DFT results

amorphous In-Ga-Zn oxide (In:Ga:Zn = 1:1:4), O atom (bonded to 1 In, 1 Ga and 3 Zn; to 1 In, 1 Ga and 2 Zn without the defect; 3.49 Å from the defect) at interstitial H (charge +1; as a hydroxyl; nearest metals Zn at 2.4 Å, Zn at 2.4 Å, Zn at 2.5 Å, Zn at 2.7 Å and In at 2.7 Å) / DFT (r2SCAN) (remark: not checked against measurements; a learned potential made the glass; without the cell's charged background, about 0.2 eV higher per unit of positive charge; with the core hole its sign may differ) / initial-state oxygen 1s core-electron binding energy minus its mean value in the film without defects: 0.08 eV / O 1s BE shift (initial state only, same atom, defective minus pristine): 0.03 eV
amorphous In-Ga-Zn oxide (In:Ga:Zn = 1:3:2), O atom (bonded to 2 Ga and 1 Zn; 2.88 Å from the defect) at interstitial H (charge -1; as H on metal; nearest metals Ga at 1.8 Å, In at 2.1 Å, Ga at 2.5 Å, Zn at 2.6 Å and Ga at 2.6 Å) / DFT (r2SCAN) (remark: not checked against measurements; a learned potential made the glass; usually not the lowest form at this charge; without the cell's charged background, about 0.2 eV higher per unit of positive charge; with the core hole its sign may differ) / initial-state oxygen 1s core-electron binding energy minus its mean value in the film without defects: 0.00 eV / O 1s BE shift (initial state only, same atom, defective minus pristine): -0.08 eV
a-InGaZnO (In:Ga:Zn = 10:1:1), O atom (bonded to 3 In and 1 Zn; 3.25 Å from the defect) at an O vacancy holding one H (charge +1; as H on metal; the missing O was bonded to 3 In and 1 Zn; nearest metals In at 2.2 Å, In at 2.3 Å, Zn at 2.7 Å, In at 2.7 Å and Zn at 3.6 Å) / DFT (r2SCAN) (remark: not checked against measurements; a learned potential made the glass; without the cell's charged background, about 0.2 eV higher per unit of positive charge; with the core hole its sign may differ) / initial-state oxygen 1s core-electron binding energy minus its mean value in the film without defects: 0.39 eV / O 1s BE shift (initial state only, same atom, defective minus pristine): 0.19 eV
a-GaZnO (Ga:Zn = 2:1), O atom (bonded to 3 Ga and 1 Zn; 3.21 Å from the defect) at an O vacancy (charge 0; the missing O was bonded to 2 Ga and 1 Zn; nearest metals Zn at 1.3 Å, Ga at 1.6 Å, Ga at 2.8 Å, Ga at 3.2 Å and Ga at 3.5 Å) / DFT (r2SCAN) (remark: not checked against measurements; a learned potential made the glass; includes a lasting rearrangement of the glass; with the core hole its sign may differ) / initial-state oxygen 1s core-electron binding energy minus its mean value in the film without defects: 0.86 eV / O 1s BE shift (initial state only, same atom, defective minus pristine): -0.34 eV
a-InGaZnO (In:Ga:Zn = 5:1:3), O atom (bonded to 2 In and 1 Ga; 2.45 Å from the defect) at an O vacancy holding two H (charge 0; as two H on metals; the missing O was bonded to 2 In, 1 Ga and 1 Zn; nearest metals Zn at 2.1 Å, Ga at 2.1 Å, In at 2.2 Å, In at 2.3 Å and In at 3.4 Å) / DFT (r2SCAN) (remark: not checked against measurements; a learned potential made the glass; with the core hole its sign may differ) / initial-state oxygen 1s core-electron binding energy minus its mean value in the film without defects: -0.26 eV / O 1s BE shift (initial state only, same atom, defective minus pristine): -0.10 eV
am-Ga2O3, O atom (bonded to 3 Ga; 3.70 Å from the defect) at an O vacancy (charge 0; the missing O was bonded to 2 Ga; nearest metals Ga at 1.4 Å, Ga at 1.6 Å, Ga at 2.7 Å, Ga at 3.6 Å and Ga at 3.6 Å) / DFT (r2SCAN) (remark: not checked against measurements; a learned potential made the glass; with the core hole its sign may differ) / initial-state oxygen 1s core-electron binding energy minus its mean value in the film without defects: 0.32 eV / O 1s BE shift (initial state only, same atom, defective minus pristine): -0.07 eV
a-InGaZnO (In:Ga:Zn = 1:4:1), O atom (bonded to 2 Ga and 2 Zn; 3.37 Å from the defect) at interstitial H (charge +1; as a hydroxyl; nearest metals Ga at 2.4 Å, Ga at 2.4 Å, Ga at 2.7 Å, In at 3.1 Å and Ga at 3.1 Å) / DFT (r2SCAN) (remark: not checked against measurements; a learned potential made the glass; without the cell's charged background, about 0.2 eV higher per unit of positive charge; with the core hole its sign may differ) / initial-state oxygen 1s core-electron binding energy minus its mean value in the film without defects: 0.38 eV / O 1s BE shift (initial state only, same atom, defective minus pristine): 0.03 eV
a-InGaZnO (In:Ga:Zn = 2:1:3), O atom (bonded to 3 In; 3.21 Å from the defect) at an O vacancy (charge 0; the missing O was bonded to 2 In and 2 Zn; nearest metals In at 1.6 Å, Zn at 1.8 Å, In at 2.3 Å, Zn at 2.5 Å and Zn at 3.4 Å) / DFT (r2SCAN) (remark: not checked against measurements; a learned potential made the glass; with the core hole its sign may differ) / initial-state oxygen 1s core-electron binding energy minus its mean value in the film without defects: -0.46 eV / O 1s BE shift (initial state only, same atom, defective minus pristine): -0.27 eV
a-InZnO (In:Zn = 1:5), O atom (bonded to 1 In and 3 Zn; 3.10 Å from the defect) at an O vacancy holding one H (charge +1; as H on metal; the missing O was bonded to 1 In and 3 Zn; nearest metals Zn at 2.1 Å, Zn at 2.2 Å, Zn at 2.4 Å, In at 2.4 Å and Zn at 3.1 Å) / DFT (r2SCAN) (remark: not checked against measurements; a learned potential made the glass; without the cell's charged background, about 0.2 eV higher per unit of positive charge; with the core hole its sign may differ) / initial-state oxygen 1s core-electron binding energy minus its mean value in the film without defects: 0.22 eV / O 1s BE shift (initial state only, same atom, defective minus pristine): 0.17 eV
amorphous In-Zn oxide (In:Zn = 2:1), O atom (bonded to 3 In; 2.83 Å from the defect) at interstitial H (charge -1; as H on metal; nearest metals Zn at 1.9 Å, In at 2.0 Å, Zn at 2.1 Å, Zn at 2.8 Å and In at 3.3 Å) / DFT (r2SCAN) (remark: not checked against measurements; a learned potential made the glass; usually not the lowest form at this charge; without the cell's charged background, about 0.2 eV higher per unit of positive charge; with the core hole its sign may differ) / initial-state oxygen 1s core-electron binding energy minus its mean value in the film without defects: -0.10 eV / O 1s BE shift (initial state only, same atom, defective minus pristine): 0.03 eV
a-GaZnO (Ga:Zn = 1:2), O atom (bonded to 2 Ga and 2 Zn; 3.12 Å from the defect) at an O vacancy (charge 0; the missing O was bonded to 2 Ga and 2 Zn; nearest metals Ga at 1.5 Å, Zn at 1.5 Å, Ga at 1.9 Å, Zn at 2.9 Å and Ga at 3.5 Å) / DFT (r2SCAN) (remark: not checked against measurements; a learned potential made the glass; with the core hole its sign may differ) / initial-state oxygen 1s core-electron binding energy minus its mean value in the film without defects: 0.02 eV / O 1s BE shift (initial state only, same atom, defective minus pristine): 0.02 eV
a-InGaZnO (In:Ga:Zn = 3:2:1), O atom (bonded to 4 In; 3.77 Å from the defect) at interstitial H (charge +1; as a hydroxyl; nearest metals Ga at 2.2 Å, Ga at 2.4 Å, Zn at 2.5 Å, In at 3.0 Å and In at 3.0 Å) / DFT (r2SCAN) (remark: not checked against measurements; a learned potential made the glass; without the cell's charged background, about 0.2 eV higher per unit of positive charge; with the core hole its sign may differ) / initial-state oxygen 1s core-electron binding energy minus its mean value in the film without defects: 0.72 eV / O 1s BE shift (initial state only, same atom, defective minus pristine): 0.25 eV